DFT results

- surface reaction HN(CH3)2_ads → CH3NHCH2_ads + H_ads on single-crystal Ru(0001): optB88-vdW//rev-vdW-DF2 (remark: not checked against measurements) reaction energy (each species adsorbed separately) -0.18 eV
- surface reaction AlH3Cl_ads → AlH2Cl_ads + H_ads on single-crystal Mo(110): rev-vdW-DF2 (remark: this method puts whole depositions too far uphill; a bond is so stretched that an adsorbate may be little more than its pieces) reaction energy (each species adsorbed separately) -0.53 eV
- amorphous SiO2 with 4.1 OH per nm², carrying the product of O-H* + Ru(tmm)(CO)3 → O-Ru(CO)3(tmm·H)*, reaction Ru(CO)3(tmm·H)* + H2 → RuH(CO)3(tmm·H)* + H* (with that H on an atom that held the fragment), 1.45 nm² cell: optB88-vdW//r2SCAN+rVV10 (remark: not checked against measurements; a product has no bond to the surface, and might desorb; one patch of a glass that a learned potential made; other bonds change too; the slab has a lower form) reaction energy (from the separated reactants to the adsorbed products) -0.30 eV
- bare TiN(100), reaction [C2H3O2]* + WF6 → F* + [C2H3O2]WF5* at a full inhibitor layer of acetic acid (bound by AcOH → C2H3O2* + ½ H2; 5.6 per nm²), 1.78 nm² cell: rev-vdW-DF2//r2SCAN+rVV10 (remark: not checked against measurements) reaction energy (from the separated reactants to the adsorbed products) -0.35 eV
- surface reaction CH3CHC_ads → CH2CHC_ads + H_ads on single-crystal Ir(211): rev-vdW-DF2 (remark: not checked against measurements) reaction energy (each species adsorbed separately) -0.57 eV
- the reaction WBr5* + Al* → WBr4* + AlBr* on W(110): optB88-vdW//rev-vdW-DF2 (remark: this method puts whole depositions too far uphill) reaction energy (each species adsorbed separately) -0.83 eV
- the reaction CH2CCH* → CHCCH* + H* on Al-terminated RuAl(100): r2SCAN+rVV10//rev-vdW-DF2 (remark: not checked against measurements) reaction energy (each species adsorbed separately) 0.86 eV
- otherwise H-terminated Si(001)-(2×1) with rebonded SB steps, reaction AsH2* + H* → AsH* + H2(g) (elimination from an adsorbed fragment; the group's H leaves with the other site's H) at two neighbouring rebonded atoms at a step's foot (Si-AsH2 and Si-H), 4.73 nm² cell: r2SCAN+rVV10 (remark: not checked against measurements) reaction energy (to the separated products, at the best site found) 1.20 eV
- β-phase Si3N4(0001) with surface group densities of 6.0 nm⁻² (NH2) and 6.0 nm⁻² (NH), reaction N-H* + Si(nPr)Cl3 → N-Si(nPr)Cl2* + HCl (first ligand exchange), 1.50 nm² cell: HSE06-D3(BJ)//r2SCAN+rVV10 (remark: not checked against measurements; other bonds change too) reaction energy (from the separated reactants to the separated products) -0.34 eV, reaction energy (from the separated reactants to the adsorbed products, before desorption) -1.44 eV, desorption energy of the gaseous product 1.10 eV
- the reaction O2* → 2 O* on Rh(211) precovered with 16.9 O per nm², 1.07 nm² cell: r2SCAN+rVV10//rev-vdW-DF2 (remark: not checked against measurements; the surface itself rearranges; the energy of spin polarization is rev-vdW-DF2's; the layer rearranges into a higher form than its reference, and a lower one may exist; an adsorbed state may be short-lived; the layer has a lower arrangement that the search missed; may include a further rebuilding of the surface; the layer is metastable; the products may have a lower form, or attract; the slab's lower magnetic state isn't used) reaction energy (each species adsorbed separately) -0.09 eV
- elementary step CHNH* → CH* + NH* on the Mo/N termination of β-Mo2N(001): optB88-vdW//rev-vdW-DF2 (remark: not checked against measurements) reaction energy (each species adsorbed separately) -0.85 eV